Simulation summary

formula; system; theory; remark; result
clean (100)-oriented tungsten surface; one impact of a neutral 8 eV He atom, incident along the normal, on a line that passes 0.35 Å from W 1.5 Å below the top and 1.87 Å from W 3.1 Å below the top, slab at 0 K, depths below the host's highest atom, negative above it; r²SCAN molecular dynamics; one trajectory, not a mean; "projectile kinetic energy E_k at time 22.7 fs 2.43 eV; projectile kinetic energy E_k at time 28.2 fs 2.53 eV; projectile kinetic energy E_k at time 32.8 fs 5.56 eV; projectile kinetic energy E_k at time 36.6 fs 6.45 eV; projectile kinetic energy E_k at time 43.8 fs 7.03 eV; projectile kinetic energy E_k at time 47.3 fs 7.10 eV"
Si(100)-(2×1), with one H on each dimer atom; one impact of a neutral 25 eV Ar atom, incident along the normal, aimed at a point 0.1 Å from the middle of the widest gap between the top atoms, on a line that passes 1.91 Å from Si 1.2 Å below the top and 0.15 Å from Si 2.5 Å below the top, slab at 0 K, depths below the host's highest atom, negative above it; r²SCAN molecular dynamics; one trajectory, not a mean; "projectile kinetic energy E_k at time 1.2 fs 25.02 eV; projectile kinetic energy E_k at time 7.1 fs 24.97 eV; projectile kinetic energy E_k at time 13 fs 24.83 eV; projectile kinetic energy E_k at time 19 fs 24.28 eV; projectile kinetic energy E_k at time 25.1 fs 22.22 eV; projectile kinetic energy E_k at time 31.6 fs 16.84 eV"
bare Pt(111); one impact of a neutral 6.8 eV Xe atom, incident at 45° from the normal, on a line that passes 1.08 Å from Pt at the top and 1.87 Å from Pt at the top, slab at 0 K, depths below the host's highest atom, negative above it; r²SCAN molecular dynamics; one trajectory, not a mean; "projectile kinetic energy E_k at time 1.3 fs 6.87 eV; projectile kinetic energy E_k at time 24 fs 6.91 eV; projectile kinetic energy E_k at time 44.4 fs 6.92 eV; projectile kinetic energy E_k at time 64.8 fs 6.78 eV; projectile kinetic energy E_k at time 85.7 fs 6.14 eV; projectile kinetic energy E_k at time 108.3 fs 4.75 eV"
bare monoclinic HfO2(-111); one impact of a neutral 5 eV O atom, incident along the normal, aimed at a point 0.1 Å from the highest Hf atom, on a line that passes 1.69 Å from O at the top and 0.10 Å from Hf 0.9 Å below the top, slab at 0 K, at the moment of the greatest force on the projectile; r²SCAN molecular dynamics; "the total energy wasn't well conserved; one trajectory, not a mean"; projectile's kinetic energy 0.45 eV
pristine Si0.5Ge0.5(100) in the p(2×2) asymmetric-dimer configuration; one impact of a neutral 25 eV Ar atom, incident along the normal, aimed at a point 0.1 Å from the highest Si atom, on a line that passes 0.10 Å from Si 0.9 Å below the top and 1.97 Å from Ge 3.1 Å below the top, slab at 0 K, depths below the host's highest atom, negative above it; r²SCAN molecular dynamics; one trajectory, not a mean; "projectile kinetic energy E_k at time 46.7 fs 1.32 eV; projectile kinetic energy E_k at time 70 fs 1.53 eV; projectile kinetic energy E_k at time 113.6 fs 1.95 eV; projectile kinetic energy E_k at time 155.6 fs 1.98 eV; projectile kinetic energy E_k at time 197.6 fs 2.29 eV; projectile kinetic energy E_k at time 233.6 fs 2.36 eV"
rearranged form of amorphous SiO2 with F; one impact of a neutral 15 eV Ar atom, incident along the normal, aimed at a point 0.1 Å from the middle of the widest gap between the top atoms, on a line that passes 1.84 Å from F 0.5 Å below the top and 1.56 Å from O 1.2 Å below the top, slab at 0 K, depths below the host's highest atom, negative above it; r²SCAN molecular dynamics; "the total energy wasn't well conserved; one trajectory, not a mean; a learned potential made the glass"; "projectile kinetic energy E_k at time 1.3 fs 15.02 eV; projectile kinetic energy E_k at time 8.9 fs 14.94 eV; projectile kinetic energy E_k at time 16.6 fs 14.23 eV; projectile kinetic energy E_k at time 24.7 fs 11.89 eV; projectile kinetic energy E_k at time 33.7 fs 9.55 eV; projectile kinetic energy E_k at time 43.4 fs 9.52 eV"
graphite (0001); one impact of a neutral 14 eV Ar atom, θ_i = 45° from the normal, impact parameters b_1 = 1.42 Å and b_2 = 0.43 Å (both top-layer C), T_s = 0 K, depth = 0 at the topmost host atom, negative above; r²SCAN molecular dynamics; one trajectory, not a mean; "projectile kinetic energy E_k at time 1.3 fs 14.03 eV; projectile kinetic energy E_k at time 9.2 fs 13.86 eV; projectile kinetic energy E_k at time 17.2 fs 12.97 eV; projectile kinetic energy E_k at time 25.7 fs 10.39 eV; projectile kinetic energy E_k at time 31.5 fs 8.26 eV; projectile kinetic energy E_k at time 35.7 fs 7.06 eV"